PBEsol run on HfTi5C3 (C2/m), neutral C-site vacancy (site 2 of 4), 36-atom cell finished: electronic density of states near the Fermi level (within about 0.4 eV) = 0.771 states/eV per atom
r2SCAN+D3(BJ) run on Nb2W2S7Te (P1), neutral Nb-site vacancy (4-fold site), 24-atom cell finished: electronic density of states near the Fermi level (within about 0.4 eV) = 0.352 states/eV per atom
PBEsol run on Zr2Ti4NbN7 (R-3m), O incorporated on the N sublattice (site 2 of 4), 4.76% O finished: electronic density of states near the Fermi level (within about 0.4 eV) = 0.392 states/eV per atom
r²SCAN run on MAX-phase Mo2GaC, Li incorporated on the Ga sublattice, 1 in 8 finished: electronic density of states near the Fermi level (within about 0.4 eV) = 0.517 states/eV per atom
TM run on Hf2TiPt9 (P4/mmm), neutral Pt vacancy (site 3 of 4), 24-atom cell finished: electronic density of states near the Fermi level (within about 0.4 eV) = 0.434 states/eV per atom
r2SCAN+rVV10 run on NbCo4Au (F-43m), neutral Nb antisite on the Au site, 24-atom cell finished: electronic density of states near the Fermi level (within about 0.4 eV) = 0.914 states/eV per atom, DOS spin polarization near EF = -33.56 %, net spin magnetic moment per cell = 26.68 Bohr magnetons, highest spin moment of any atom = 1.837 Bohr magnetons
LDA run on W4CoCuAl10 (P4/mmm) finished: electronic density of states near the Fermi level (within about 0.4 eV) = 0.388 states/eV per atom, DOS spin polarization near EF = -32.54 %, highest spin moment of any atom = 1.146 Bohr magnetons
HSE06 run on Mg5YPt (Cmcm) finished: electronic density of states near the Fermi level (within about 0.4 eV) = 0.404 states/eV per atom
optB86b-vdW run on La2Ir5B4 (Fmmm) finished: electronic density of states near the Fermi level (within about 0.4 eV) = 0.279 states/eV per atom
HSE06 run on HfZrAu2Ge4 (P4mm), Al incorporated on the Ge sublattice (next to 4 Au and 4 Hf), 1 in 16 finished: electronic density of states near the Fermi level (within about 0.4 eV) = 0.346 states/eV per atom
r2SCAN+SOC run on AuAg2Sn (I-4m2) finished: electronic density of states near the Fermi level (within about 0.4 eV) = 0.239 states/eV per atom
optB88-vdW run on La5InTe4 (I4/m), neutral In interstitial, 30-atom cell finished: electronic density of states near the Fermi level (within about 0.4 eV) = 0.517 states/eV per atom
r²SCAN run on ZrTa2Ge6 (C222) finished: electronic density of states near the Fermi level (within about 0.4 eV) = 0.262 states/eV per atom, enthalpy of mixing ΔH_mix from the P6222 end members ZrGe2 and TaGe2 = -13.88 meV atom⁻¹
LDA run on Rh2Al5 (P63/mmc) finished: electronic density of states near the Fermi level (within about 0.4 eV) = 0.177 states/eV per atom
PBEsol run on MnFe6Ge6 (P6/mmm), Ga substituting for Ge (site 1 of 3), 16.7% Ga finished: electronic density of states near the Fermi level (within about 0.4 eV) = 0.808 states/eV per atom, DOS spin polarization near EF = -43.89 %, net spin magnetic moment per cell = 12.8 Bohr magnetons, highest spin moment of any atom = 3.657 Bohr magnetons
PBEsol run on TiMoSi (Pnma), vanadium incorporated on the Mo sublattice, 1 in 8 finished: electronic density of states near the Fermi level (within about 0.4 eV) = 0.487 states/eV per atom
LDA run on SnGe5C2 (Cm) finished: electronic density of states near the Fermi level (within about 0.4 eV) = 0.052 states/eV per atom
BEEF-vdW run on YNpSb2 (P4/mmm) finished: electronic density of states near the Fermi level (within about 0.4 eV) = 1.189 states/eV per atom, DOS spin polarization near EF = 86.82 %, highest spin moment of any atom = 3.822 Bohr magnetons
LDA run on LaScNiP2 (P63mc) (remark: doubtful: the average over energy may be far from the value at the Fermi level itself, and can even change the other way) finished: electronic density of states near the Fermi level (within about 0.4 eV) = 0.272 states/eV per atom
HSE06 run on La5Cu2Bi (I4/mcm), Ca substituting for La (12-fold site), 1 in 20 (remark: doubtful: the cells may differ in a second way, such as a distortion that only some of them made, so their differences needn't come from the stated change) finished: electronic density of states near the Fermi level (within about 0.4 eV) = 0.842 states/eV per atom
r²SCAN run on BaZn3Ga4 (P4/mmm) (remark: doubtful) finished: electronic density of states near the Fermi level (within about 0.4 eV) = 0.352 states/eV per atom
r²SCAN run on FeBi2O6 (P42/mnm) finished: electronic density of states near the Fermi level (within about 0.4 eV) = 0.196 states/eV per atom, DOS spin polarization near EF = -56.84 %, highest spin moment of any atom = 3.911 Bohr magnetons
SCAN run on β-Mn-type Mo3Al2C, Si incorporated on the Al sublattice, 1 in 8 finished: electronic density of states near the Fermi level (within about 0.4 eV) = 0.588 states/eV per atom
PBEsol run on Cu2In (Cmcm) finished: electronic density of states near the Fermi level (within about 0.4 eV) = 0.277 states/eV per atom
r2SCAN+D3(BJ)+SOC run on Ca3La3Sn4 (Amm2) finished: electronic density of states near the Fermi level (within about 0.4 eV) = 0.547 states/eV per atom
r2SCAN+rVV10 run on Y8As4PSe3 (R-3m), neutral Se-site vacancy, 32-atom cell finished: electronic density of states near the Fermi level (within about 0.4 eV) = 0.302 states/eV per atom
HSE06 run on LaScGa6 (P4/mmm) finished: electronic density of states near the Fermi level (within about 0.4 eV) = 0.365 states/eV per atom
HISS run on AuAl (Pnma), Zn incorporated on the Al sublattice, 25% Zn finished: electronic density of states near the Fermi level (within about 0.4 eV) = 0.181 states/eV per atom
vdW-DF run on ZrMoSi (Pnma), W incorporated on the Mo sublattice, 25% W finished: electronic density of states near the Fermi level (within about 0.4 eV) = 0.468 states/eV per atom
HSE03 run on Sr2IrPt3Ge4 (C222) finished: electronic density of states near the Fermi level (within about 0.4 eV) = 0.355 states/eV per atom
PBEsol run on Ca2IrPd3Sn4 (P-4m2), Sr substituting for Ca, 1 in 8 finished: electronic density of states near the Fermi level (within about 0.4 eV) = 0.460 states/eV per atom
MS2 run on Mg6ZnGa2 (P-62m) finished: electronic density of states near the Fermi level (within about 0.4 eV) = 0.384 states/eV per atom